First-principles data

When the cubic yttrium dodecaboride (100)/cubic silicon (100) interface is calculated with r²SCAN+rVV10 (remark: this method failed a lab check: work of separation), the interface separation energy is 2.80 J/m^2. When P63/mmc Pt2Si3(0001) on P63/mmc Ta2GaC(0001) is calculated with r²SCAN+rVV10, the interface separation energy is 4.44 J/m^2, the minimum atom–atom distance between film and substrate is 2.58 Å and the Φ(Pt2Si3) − Φ(Ta2GaC) is -0.606 eV. We ran r²SCAN+rVV10 on Fm-3m Ba2MgWO6(100) on I4/mmm Ba2ZrO4(001) and found that its interface separation energy is 2.80 J/m^2, its minimum atom–atom distance between film and substrate is 1.96 Å and its interface dipole potential step ΔV is 2.19 eV. We ran r²SCAN+rVV10 on Fm-3m Ag(100) on P4/nmm SrTiN2(001) (remark: this method failed a lab check: work of separation) and found that its interface separation energy is 0.834 J/m^2. We ran r²SCAN+rVV10 on the hexagonal cadmium (0001)/tetragonal silver indium sulfide (103) interface (remark: this method failed a lab check: work of separation) and found that its interface separation energy is 0.854 J/m^2. We ran r²SCAN+rVV10 on the cubic aluminum phosphide (110)/trigonal SrMg2As2 (0001) interface and found that its interface separation energy is 0.904 J/m^2, its minimum atom–atom distance between film and substrate is 2.45 Å and its interface dipole potential step ΔV is 1.57 eV. We ran r²SCAN+rVV10 on the tetragonal tin (110)/β-Mo2N (100) interface and found that its interface separation energy is 2.32 J/m^2, its minimum atom–atom distance between film and substrate is 2.76 Å and its Φ(Sn) − Φ(Mo2N) is 0.531 eV. When the orthorhombic Sr2SnS4 (100)/cubic lead selenide (110) interface is calculated with r²SCAN+rVV10, the interface separation energy is 0.602 J/m^2, the minimum atom–atom distance between film and substrate is 2.87 Å and the interface dipole potential step ΔV is -0.725 eV. When the pyrite-type ruthenium diselenide (100)/cubic cadmium sulfide (100) interface is calculated with r²SCAN+rVV10, the interface separation energy is 0.958 J/m^2, the minimum atom–atom distance between film and substrate is 2.64 Å and the interface dipole potential step ΔV is 0.487 eV. When the orthorhombic Gd3GaO6 (110)/trigonal BaMg2P2 (10-11) interface is calculated with r²SCAN+rVV10, the interface separation energy is 1.01 J/m^2, the minimum atom–atom distance between film and substrate is 2.02 Å and the interface dipole potential step ΔV is -0.636 eV. We ran r²SCAN+rVV10 on the cubic ZrRu (100)/cubic tantalum carbide (100) interface, lattice match 2 and found that its interface separation energy is 5.25 J/m^2, its minimum atom–atom distance between film and substrate is 2.05 Å and its Φ(ZrRu) − Φ(TaC) is 0.437 eV. When the cubic PdCu3 (110)/cubic cobalt disilicide (110) interface is calculated with r²SCAN+rVV10, the interface separation energy is 3.52 J/m^2, the minimum atom–atom distance between film and substrate is 2.36 Å and the Φ(PdCu3) − Φ(CoSi2) is -0.523 eV. When the half-Heusler YNiSb (100)/cubic barium stannate (100) interface is calculated with r²SCAN+rVV10, the interface separation energy is 1.93 J/m^2, the minimum atom–atom distance between film and substrate is 1.89 Å and the interface dipole potential step ΔV is 0.453 eV. When P21/c LaTaO4(100) on Pm-3m SrTiO3(110) is calculated with r²SCAN+rVV10, the interface separation energy is 1.25 J/m^2, the minimum atom–atom distance between film and substrate is 2.38 Å and the interface dipole potential step ΔV is -0.308 eV. When the delafossite PtCoO2 (01-12)/tantalum nitride (10-10) [P-6m2] interface is calculated with r²SCAN+rVV10, the interface separation energy is 2.61 J/m^2, the minimum atom–atom distance between film and substrate is 1.99 Å and the Φ(PtCoO2) − Φ(TaN) is -0.228 eV. We ran r²SCAN+rVV10 on the fcc gold (111)/hexagonal ruthenium (0001) interface, lattice match 4 and found that its interface separation energy is 3.22 J/m^2, its minimum atom–atom distance between film and substrate is 2.67 Å and its Φ(Au) − Φ(Ru) is 0.266 eV.